First-principles data

Task: estimate the PBE+D3(BJ) result for trigonal titanium tin niobium sulfide (TiSnNbS6) [P3m1] (+2% uniaxial strain along [11-20]).
Answer: average strain perpendicular to the loading direction -0.425 %

Task: estimate the PBE result for tetragonal silver scandium selenide (AgScSe2) [I41/amd] (-2% uniaxial strain along [110]).
Answer: average strain perpendicular to the loading direction 1.042 %

Q: What does PBE give for hexagonal tantalum phosphide (Ta5P6) [P63/mcm] (+3% uniaxial strain along [11-20])?
A: The average strain perpendicular to the loading direction is -0.764 %.

Q: What does rev-vdW-DF2 give for WMo2S4Se2 [P3m1] (+2.25% uniaxial strain along [1-100])?
A: The average strain perpendicular to the loading direction is -0.523 %.

Q: What does PBEsol give for monoclinic Mn2STe [Pm] (+1.5% uniaxial strain along [100])?
A: The average strain perpendicular to the loading direction is -0.586 %.

Q: What does r2SCAN give for glaserite-type K3NaSe2O8 [P-3m1] (-3% uniaxial strain along [1-100])?
A: The average strain perpendicular to the loading direction is 0.741 %.

Task: estimate the PBEsol result for tetragonal HfO2 (hafnium(IV) oxide) [P42/nmc] (+1% uniaxial strain along [001]).
Answer: average strain perpendicular to the loading direction -0.108 %

Q: What does PBE give for LiVO2 [I41/amd] (+1.2% uniaxial strain along [110])?
A: The average strain perpendicular to the loading direction is -0.337 %.

Task: estimate the PBE result for rhombohedral Zn2SSe [R3m] (+0.75% uniaxial strain along [1-100]).
Answer: average strain perpendicular to the loading direction -0.211 %

Q: What does PBE give for tetragonal scandium indium nitride (Sc5In2N7) [I4/mmm] (+1.5% uniaxial strain along [001])?
A: The average strain perpendicular to the loading direction is -0.362 %.

Q: What does PBE give for trigonal calcium aluminum germanide (CaAl2Ge2) [P-3m1] (+1.6% uniaxial strain along [0001])?
A: The average strain perpendicular to the loading direction is -0.269 %.

Q: What does PBEsol give for rhombohedral gallium aluminum antimonide (Ga3Al2Sb5) [R3m] (+1.5% uniaxial strain along [1-100])?
A: The average strain perpendicular to the loading direction is -0.355 %.